Calculated properties

reaction Al(CH3)2(Cp)* → Al(CH3)2* + (Cp)* on Al-terminated Ni2Al3(10-11)
functional: harmonic transition-state theory on optB88-vdW//rev-vdW-DF2
remark: the same calculation in rev-vdW-DF2 missed its lab check on barriers
log10 of the backward rate constant in s⁻¹ (300 °C, per site at unit coverages): 8.9
log10 of the reaction probability per collision from the gas (300 °C): 0.0

Si0.5Ge0.5(100)-(2×1), with one H on each dimer atom, etch step (*Ge)(*Si)Ge(OH)2 + H2O(g) → (*Si)Ge(OH)3 + *GeH (H2O breaking the Ge-Ge back bond; once the site has reacted with 1 H2O), at the Ge that starts bonded to O at 1.79, O at 1.80, Si at 2.40 and Ge at 2.44 Å, whose 2.44 Å bond breaks, 1.22 nm² cell
functional: rev-vdW-DF2//r2SCAN+rVV10
remark: r2SCAN+rVV10 missed its lab check on barriers; one random arrangement of the alloy
activation barrier (from the adsorbed state): 1.66 eV
transition-state energy (relative to the separated reactants): 1.18 eV
reverse barrier: 0.83 eV

4H-SiC (P63mc, No. 186), Pt_{Si}, 4H polytype, charge -1, spin 3/2, on the hexagonal site of Si, about C3v symmetry, nucleus: Si with 4 C at 1.87 to 1.89 Å, 6.19 Å from the atom with the most spin, mean of 3 alike
functional: PBEsol on HSE06 geometries
remark: the isotropic part lacks core polarization
isotropic ²⁹Si hyperfine coupling a: -2.65 MHz
axial ²⁹Si hyperfine coupling b (A∥ = a + 2b): -0.20 MHz

clean Pd(111), Si atom (in Cl3Si; bonded to 3 Cl, and to 3 Pd of the surface) of reacted SiCl4 (split into Cl3Si (on Pd) and Cl (on Pd)), surface coverage 0.95 nm⁻²
functional: PBEsol ΔSCF on r2SCAN+rVV10 geometries
remark: its lab check passed, but had no case like this; other products may be lower
core-level Si 2p3/2 binding energy (from the Fermi level, calibrated to one measured line): 101.05 eV

breaking of the Sn-O bond in a cluster model of SnO2, Sn(OH)F2-OSn(OH)3, on reaction with H3PO4 in the aqueous phase, 1 M etchant, 3 more waters treated explicitly, bond from the metal to the incoming group forms first
functional: LC-ωPBE-D3(BJ)/SMD//B3LYP-D4
remark: this method missed its lab check; includes the metal's uptake of water; the metal may hold too few waters; forms with a further bridge, which can be much lower, were left out
Gibbs energy of the reactant complex relative to the separated reactants (25 °C): -120.4 kJ/mol
Gibbs energy of the first transition state relative to the separated reactants (Sn-O forms, 25 °C): -105.2 kJ/mol
Gibbs energy of the intermediate relative to the separated reactants (with the bond whole and a new group other than water on the metal, 25 °C): -157.2 kJ/mol
Gibbs energy of the product complex relative to the separated reactants (25 °C): -135.9 kJ/mol

β-Si3N4, Pt_{i}, charge state 0, 1×10²⁰ defects per cm³
functional: HSE06 (partly with r2SCAN force constants) + T-matrix and Boltzmann transport
remark: the same calculation in r2SCAN missed its lab check; may not be converged in the phonon mesh; the change in the bonds probably reaches beyond the atoms calculated; this method makes the pure crystal's conductivity far too high
lattice thermal conductivity at 300 K (perpendicular to c): 69.0 W/(m K)
lattice thermal conductivity at 300 K (along c): 169 W/(m K)

MoO2(acac)2 on Mo(321) with 7.8 H/nm² preadsorbed, 1.67 nm² cell, acac: acetylacetonate
functional: optB88-vdW//rev-vdW-DF2
remark: the same calculation in rev-vdW-DF2 missed its lab check on clean surfaces
adsorption energy (negative if bound): -6.07 eV

α-AlF3(11-20), reaction Al* + 3 F* + 3 Ga(NMe2)3(g) → Al vacancy + Al(NMe2)3(g) + 3 GaF(NMe2)2(g) at a top Al atom (originally bonded to 5 F), 1.39 nm² surface cell
functional: HSE06-D3(BJ)//r2SCAN+rVV10
remark: r2SCAN+rVV10 missed its lab check on which materials etch
overall reaction energy per atom removed: 4.84 eV

2H-MoS2, Se_{S}–H_{i} complex, 2H polytype, at the measured lattice, charge -1, Cs symmetry, local vibrational mode: the 3rd highest of 3, a bend or wag of H across its bond to S
functional: RPBE
harmonic wavenumber: 621 cm-1

bare TiN(100) surface, C atom (bonded to 3 H and N) of intact adsorbed MeNH2, surface coverage 0.86 nm⁻²
functional: r2SCAN ΔSCF on r2SCAN+rVV10 geometries
remark: not checked against measurements
core-level C 1s binding-energy shift (relative to C bonded to 3 H and N in gaseous MeNH2, after adding the adsorbate-free surface's work function): -1.61 eV
initial-state part of the C 1s shift (relative to C bonded to 3 H and N in gaseous MeNH2, after adding the adsorbate-free surface's work function): 0.89 eV
final-state (screening) part of the C 1s shift (relative to C bonded to 3 H and N in gaseous MeNH2, after adding the adsorbate-free surface's work function): -2.50 eV

gas-phase reaction MoCp2 + Si(OH)(OSiH3)3 → MoH(OSi(OSiH3)3)Cp2, second reactant: a molecular model of a lone silanol; surface modeled: silica
functional: ωB97X-D3(BJ)
Hirshfeld charge on the Mo in the product: 0.51 e

hexagonal La2O3 (P-3m1), vanadium (V, which isn't a vacancy) on La's site, net spin 1 μB at charge +1 and 2 μB at charge 0
functional: HISS
remark: the host also self-traps holes; such values missed their lab check
vertical emission energy if radiative (hole capture at charge 0): 1.62 eV
vertical photoionization energy (hole release from charge +1): 4.72 eV

luzonite Ga3AlAs4 (P-43m), Sb on As's site, an ordered alloy
functional: DD-RSH-CAM
only stable charge: 0.00 e

m-ZrO2, C_{O}–C_{O} complex, charge -1, spin 1/2, on the O site with 4 Zr at a mean 2.21 Å and the O site with 3 Zr at a mean 2.09 Å, about C1 symmetry, nucleus: Zr with 6 O at 2.03 to 2.51 Å and 1 C at 2.26 Å, 2.26 Å from the atom with the most spin
functional: HSE06
remark: hardly checked against measurements for such a metal; this charge is never the stable one; much of the isotropic part may be the PAW potential's error; the isotropic part is numerically unsure by about 3 MHz; the orbital term is left out, and may be large; the isotropic part lacks core polarization
isotropic ⁹¹Zr hyperfine coupling a: 26.1 MHz

wurtzite ZnO (P63mc), K on Zn's site, charge 0, spin 1/2, about Cs symmetry, nucleus: K with 5 O at 2.39 to 3.16 Å, part of the defect, 2.39 Å from the atom with the most spin
functional: r2SCAN on HSE06 geometries
remark: the isotropic part lacks core polarization
isotropic ³⁹K hyperfine coupling a: -0.71 MHz
axial ³⁹K hyperfine coupling b (A∥ = a + 2b): 2.12 MHz

non-crystalline In–Ga–Zn oxide with [In]:[Ga]:[Zn] = 1:2:1, O atom (bonded to 2 Ga and 1 Zn at 1.78 to 1.94 Å), quenched structure 5, no defects
functional: LAK on r2SCAN geometries
remark: such values missed their lab check; a learned potential made the glass
quadrupole coupling C_Q of ¹⁷O: 4.15 MHz

H interstitial defect in the vicinity of the nitrided SiO2/4H-SiC{0001} polar-face interface, 4.7 Å into the 4H-SiC from interface 2, the C face, (000-1), of 4H-SiC against nitrided SiO2, bonded to 1 C at charge +1, bonded to 4 Si at charge -1
functional: HSE06
remark: one site in one model; a metastable level; this method missed its lab check; includes rebonding
vertical level above valence band of 4H-SiC (charge 0 to +1): -0.18 eV
relaxation energy after the vertical transition (charge 0 to +1): 2.52 eV
mass-weighted displacement ΔQ between the charge states (+1/0): 1.8 amu^½ Å

reactant adduct in the vapor-phase protolysis step Ta(CH3)3Cl2 + HCl → Ta(CH3)2Cl3 + CH4, singlet spin state
functional: PBE0-D3(BJ)//ωB97X-D3(BJ)
remark: not checked against measurements
enthalpy at 298 K relative to the separated reactants: -12.2 kJ/mol

GaF3(01-12) at its fivefold site, ligand transfer F* + SiCl(CH3)3 → Cl* + SiF(CH3)3, which hands Cl to a top Ga atom (originally bonded to 5 F), 2.01 nm² surface cell
functional: r2SCAN+rVV10
remark: the ligand ends on another atom
zero-point correction to the reaction energy (from the separated reactants to the separated products): 0.01 eV

Al2O3/GaN(0001) with C_N near the interface, in the GaN, 1.5 Å away from interface 1 with Al2O3, gallium face (0001)
functional: r²SCAN
remark: one site in one model; shallow levels aren't counted; includes a wider rearrangement of the stack; its depth differs with its charge
stable charge with the Fermi level at the VBM of GaN: 3 e
stable charge with the Fermi level at the CBM of GaN: -1 e

a single Al adatom at a B step (with a triangular microfacet) of Ag(111)
functional: transition-state theory on r2SCAN+rVV10
remark: this method missed its lab check on barriers; the adatom is metastable, as it's lower once it enters or rearranges the surface; the prefactor is assumed, and may be tenfold off; only a scale, as the barrier is under 3 kT
rate per path of descending the step by exchange (25 °C): 2.5e+12 s⁻¹
rate per path of descending the step by exchange (100 °C): 2.5e+12 s⁻¹
rate per path of descending the step by exchange (250 °C): 2.6e+12 s⁻¹
rate per path of descending the step by exchange (400 °C): 2.6e+12 s⁻¹

wurtzite ZnO with Y on 12.5% of the cation sites and compensating vacancies on 6.25% of the cation sites, stress-free, one quasi-random Zn39Y6O48 cell
functional: r2SCAN+rVV10
remark: not checked against measurements
lattice constant a: 3.247 Å
lattice constant c: 5.223 Å

non-crystalline In–Ga–Zn oxide with [In]:[Ga]:[Zn] = 3:1:2, O atom (neighbours Ga at 1.88 Å (which has 4 O), In at 2.08 Å (5 O), Zn at 2.16 Å (4 O), In at 2.28 Å (6 O); 2.06 Å from the defect) at an O vacancy (charge +2; the missing O was bonded to 1 In, 1 Ga and 1 Zn; nearest metals Zn at 1.8 Å, Ga at 2.0 Å, In at 2.6 Å, In at 3.3 Å and In at 3.4 Å), broadened by 1 eV, energy scale aligned to the experimental peak of ZnO
functional: r2SCAN with a full core hole
remark: such values missed their lab check; a learned potential made the glass; the structure isn't a minimum in HSE06
onset of the O K-edge absorption (where the cross-section reaches 0.25 Mb): 532.01 eV
centroid of the O K-edge absorption (over 528 to 548 eV): 538.56 eV
peak energy of the O K-edge absorption (1st of 3 peaks): 533.8 eV
peak energy of the O K-edge absorption (2nd of 3 peaks): 537.1 eV
peak energy of the O K-edge absorption (3rd of 3 peaks): 539.5 eV

AlAs, Mn_{Al}, ground-state structure at each charge state q
functional: HSE06
remark: not checked against measurements
relaxation volume (charge 0): 4.2 Å³
slope of the formation energy with tensile biaxial strain in the (001) plane (charge 0): -21 meV/%
slope of the formation energy with tensile strain under uniaxial stress along [110] (charge 0, minimum over orientations): -32 meV/%
slope of the formation energy with tensile strain under uniaxial stress along [110] (charge 0, maximum over orientations): 12 meV/%

cubic Sc2O3, N_{O}–V_{O} complex, charge +1, C1 symmetry, atom: the defect's N, with 4 Sc as neighbours
functional: r²SCAN
on-site force constant (stiffest axis, with all other atoms held): 23.9 eV/Å²
on-site force constant (middle axis, with all other atoms held): 11.8 eV/Å²
on-site force constant (softest axis, with all other atoms held): 6.63 eV/Å²

amorphous In-Zn-O with In:Zn = 5:1, In atom (neighbours O at 2.06, 2.10, 2.14, 2.17 and 2.50 Å; nearest metal In at 3.15 Å; 2.62 Å from the defect) at interstitial H (charge +1; as a hydroxyl; nearest metals Zn at 2.4 Å, In at 2.6 Å, In at 2.7 Å, In at 3.0 Å and In at 3.1 Å)
functional: HSE06 on r2SCAN geometries
remark: such values missed their lab check, which had only other elements; a learned potential made the glass; the sign means little, as η is near 1
quadrupole coupling C_Q of ¹¹⁵In: 281 MHz
field-gradient asymmetry η: 1

AlClF2 adsorbed on the Al/Ru termination of RuAl(110)
functional: detailed balance with unit sticking on r2SCAN+rVV10//rev-vdW-DF2
remark: the same calculation in rev-vdW-DF2 missed its lab check on binding energies; some starts fell apart, so it may be short-lived; the slab's lower magnetic state isn't used
log10 of the desorption rate constant in s⁻¹ (200 °C): -6.5
log10 of the desorption rate constant in s⁻¹ (300 °C): -2.5
log10 of the desorption rate constant in s⁻¹ (400 °C): 0.3

Ga-doped Σ7 (21-30)[0001] symmetric tilt grain boundary of hcp Ru, solute coverage of one atom per 0.61 nm²
functional: RPBE
remark: the same calculation in r2SCAN missed its lab check
segregation energy from a substitutional site in bulk Ru (negative if bound) (most stable site): -0.81 eV

O vacancy near the interface of SiO2 on Si0.5Ge0.5(001) at the in-plane lattice constant of Si, 5.7 Å into the amorphous SiO2 from interface 1, total charge 0, reaction: Si-Si + HF → Si-F + H-Si
functional: RPBE + transition-state theory with a kT/h prefactor
remark: one path at one site in one model; not checked against measurements
log10 of the zero-point-corrected reverse rate per second (at 125 °C): -24.2
log10 of the zero-point-corrected reverse rate per second (at 400 °C): -8.8

Cu interstitial near the SiO2/Si(001) interface (model 2), 2.7 Å into the Si from interface 1, bonded to 1 O + 6 Si at charge +1, bonded to 1 O + 1 Si at charge -1, Fermi level at the VBM of Si, against fcc Cu
functional: r²SCAN
remark: one site in one model; includes a wider rearrangement of the stack; its depth differs with its charge; not checked against measurements
formation energy (charge -1): 2.45 eV

monoclinic HfO2 (P21/c), Lu on Hf's site next to Ta on Hf's site, charge +1, spin 1/2, about C1 symmetry, nucleus: Ta with 7 O at 1.91 to 2.21 Å, part of the defect, 3.71 Å from the atom with the most spin
functional: r2SCAN on HSE06 geometries
remark: transition-metal guests' couplings missed their lab check; the isotropic part lacks core polarization; in a test radical the isotropic part was over 25% off the all-electron value
axial ¹⁸¹Ta hyperfine coupling b (A∥ = a + 2b): 0.09 MHz

rutile GeO2 (P42/mnm), Mo on Ge's site, charge 0, spin 1, about D2h symmetry, nucleus: Ge with 6 O at 1.86 to 1.91 Å, 3.47 Å from the atom with the most spin, mean of 4 alike
functional: HSE06
remark: the isotropic part lacks core polarization
principal ⁷³Ge hyperfine value (smallest in size): -5.98 MHz
principal ⁷³Ge hyperfine value (middle in size): -6.01 MHz
principal ⁷³Ge hyperfine value (largest in size): -6.75 MHz